Computed values

r2SCAN+rVV10 predicts that BaCa2Te3 [I4/mmm] has a density ρ of 4.60 g/cm³, a formation energy ΔE_cp relative to the most competing phases of 68 meV per atom and an E_coh of 4.28 eV/atom. r2SCAN+rVV10 gives Th3N4 (thorium nitride) [R-3m, No. 166] a density ρ of 10.60 g/cm³, a formation energy ΔE_cp relative to the most competing phases of -227 meV per atom and an E_coh of 7.36 eV/atom. Experimentally, it has a density of 10.54 g/cm³ (Al4C3 type, 298 K, X-ray density, X-ray powder diffraction). r2SCAN meta-GGA gives Mo5Si2N8 [P-6m2, No. 187] a density ρ of 6.80 g/cm³, a formation energy ΔE_cp relative to the most competing phases of 32 meV per atom, an E_coh of 5.82 eV/atom and a density of states at the Fermi energy of 0.18 per eV per atom. r2SCAN+rVV10 predicts that LaHfIr2 intermetallic [Cmcm, No. 63] has a density ρ of 14.24 g/cm³, a formation energy ΔE_cp relative to the most competing phases of 48 meV per atom, an E_coh of 7.37 eV/atom and a density of states at the Fermi energy of 0.53 per eV per atom. r2SCAN+rVV10 predicts that LaScSb (lanthanum scandium antimonide) [I4/mmm, No. 139] has a density ρ of 5.91 g/cm³, a formation energy ΔE_cp relative to the most competing phases of -33 meV per atom and an E_coh of 4.79 eV/atom. r2SCAN meta-GGA predicts that ZrGa2 intermetallic [Cmmm, No. 65] has a density ρ of 7.21 g/cm³, a formation energy ΔE_cp relative to the most competing phases of 26 meV per atom, an E_coh of 4.41 eV/atom and a density of states at the Fermi energy of 0.31 per eV per atom. DFT (PBE) gives Ba2Ir3PtSn4 intermetallic [P4/nmm, No. 129] (no spin) a density ρ of 10.55 g/cm³, an E_coh of 4.91 eV/atom and a density of states at the Fermi energy of 0.51 per eV per atom. r2SCAN meta-GGA gives Ba3Dy2O5Cl2 [I4/mmm, No. 139] a density ρ of 6.05 g/cm³ and a formation energy ΔE_cp relative to the most competing phases of -10 meV per atom. r2SCAN meta-GGA gives CsRbNa4O3 (cesium rubidium sodium oxide) [I4mm, No. 107] a density ρ of 3.76 g/cm³, a formation energy ΔE_cp relative to the most competing phases of 15 meV per atom and an E_coh of 2.84 eV/atom. r2SCAN meta-GGA predicts that YCoGa2 [Cmcm] has a density ρ of 6.92 g/cm³, a formation energy ΔE_cp relative to the most competing phases of 75 meV per atom, an E_coh of 4.14 eV/atom and a density of states at the Fermi energy of 0.61 per eV per atom. optB86b-vdW predicts that RbLiO (rubidium lithium oxide) [P4/nmm, No. 129] has a density ρ of 3.92 g/cm³ and a formation energy ΔE_cp relative to the most competing phases of 18 meV per atom. r2SCAN meta-GGA predicts that NaHf4Rh3Au2 [P4/mmm] has a density ρ of 12.85 g/cm³, a formation energy ΔE_cp relative to the most competing phases of 81 meV per atom, an E_coh of 5.65 eV/atom and a density of states at the Fermi energy of 0.64 per eV per atom. r2SCAN+rVV10 predicts that inverse spinel Mg2SnO4 [Imma, No. 74] has a density ρ of 4.79 g/cm³, a formation energy ΔE_cp relative to the most competing phases of 10 meV per atom and an E_coh of 5.20 eV/atom. In experiments on Mg2SnO4 (spinel, Fd-3m), the density is 4.864 g/cm³ (X-ray density). r2SCAN meta-GGA predicts that TaPtAl intermetallic [F-43m, No. 216] has a density ρ of 12.18 g/cm³, a formation energy ΔE_cp relative to the most competing phases of 26 meV per atom and an E_coh of 6.52 eV/atom. r2SCAN+U predicts that O3-LiCrO2 has a density ρ of 4.33 g/cm³ and a formation energy ΔE_cp relative to the most competing phases of -139 meV per atom. r2SCAN+U predicts that Na3MoO4Br [P4/nmm, No. 129] has a density ρ of 3.33 g/cm³ and a formation energy ΔE_cp relative to the most competing phases of 23 meV per atom.